First-principles data

Crystal & Symmetry & Method & Result \\
\hline
manganese bismuth antimonide Mn4BiSb3 & Pmm2 & r2SCAN & log moment slope with log volume 0.71; hydrostatic bulk modulus 47.8 GPa \\
Mg4Au3 intermetallic & R-3m & r2SCAN & interband ε2 (3 eV) 6.4; interband ε2 (5 eV) 3.8 \\
lithium cobalt manganese oxide Li2Co3MnO8 & C2/m & r2SCAN+U shifted to the HSE06 gap & computed onset above band gap 0.27 eV; onset of direct absorption at 10 per μm 2.82 eV; direct absorption at 589 nm 0.00 per μm; efficiency of an ideal solar cell 0.5 μm thick by direct absorption 9.4 % \\
cadmium zinc chloride CdZn2Cl6 & C2/c & r2SCAN+rVV10 & mean electron mass 0.49 electron masses \\
barium zinc bismuth antimonide Ba2ZnBiSb & Cmc21 & r2SCAN+rVV10 & volume 36.8 Å³ per atom \\
NaMgBi & P4/nmm & r2SCAN+rVV10 & electron density of states mass 0.071 m_e; effective density of conduction states at 300 K 4.8e+17 per cm³; distance to the next conduction band 0.38 eV; hole mass 0.37 m_e; hole density of states mass 2.2 m_e; effective density of valence states at 300 K 8.3e+19 per cm³ \\
Cs2Tb6N2Te7 & C2/m & r2SCAN+rVV10 & field gradient Vzz (Cs) 6.77 ×10²¹ V/m²; field gradient's asymmetry (Cs) 0.29; quadrupole coupling size (Cs) 0.561 MHz; highest NQR line (Cs) 0.119 MHz; field gradient Vzz (N) 1.66 ×10²¹ V/m²; field gradient's asymmetry (N) 0.86 \\
Heusler Co2MnGa & Fm-3m & r2SCAN with spin–orbit coupling & orbital moments (spins along a, Co) 0.014 μB; orbital moments (spins along a, Mn) 0.013 μB \\
La12Ga5Al & Immm & r2SCAN & mean Bader basin volume (La) 31.0 Å³; mean Bader basin volume (Ga) 31.4 Å³; mean Bader basin volume (Al) 44.4 Å³ \\
Mg11Mn2O13 & Immm & HSE06 & computed least direct gap 4.31 eV \\
Ba2Ag3Ga4Sn intermetallic & P-4m2 & r2SCAN & shear modulus 24.3 GPa; Young's modulus 63.4 GPa; Poisson ratio 0.31; density 6.90 g/cm³; hydrostatic bulk modulus 54.5 GPa; universal anisotropy index 0.43 \\
Na4Zr5O12 & P-3m1 & r2SCAN & distance to the next valence band 0.16 eV \\